Compound & Theory & Remark & Result \\
\hline
Ti2O(0001) [P-3m1]/CdZnTe2(100) [P-4m2] [zincblende (110)] interface & r2SCAN+rVV10 with HSE06 band edges & this method failed a lab check: a barrier's change between two metals on one substrate & Φ_Bn 0.207 eV; Φ_Bp 1.32 eV \\
RhSi on ZnS(110) & r2SCAN with HSE06 band edges & this method failed a lab check: a barrier's change between two contacts on one III–V crystal; this method failed a lab check: a barrier's change between two nitrides or other such compounds on Si or Ge & Φ_Bn 1.54 eV; Φ_Bp 1.82 eV \\
Si(111) contacted by SrSi & r2SCAN with HSE06 band edges & - & Φ_Bn 0.682 eV; Φ_Bp 0.437 eV \\
GaN–a-La0.8P0.2O1.7 interface & r2SCAN with hybrid band edges & a learned potential made the glass; this method failed a lab check: barrier for electrons & conduction band offset (CBO, La0.8P0.2O1.7 minus GaN) 2.30 eV \\